We ran optB86b-vdW on AgMgBa (P4/nmm) and found that its density of states within about 0.2 eV of the Fermi energy is 0.819 states/eV per atom.
We ran rSCAN on TaNbZnNi (P4mm) and found that its density of states within about 0.2 eV of the Fermi energy is 0.796 states/eV per atom and its ⟨vF⟩ is 3.477 10⁵ m/s.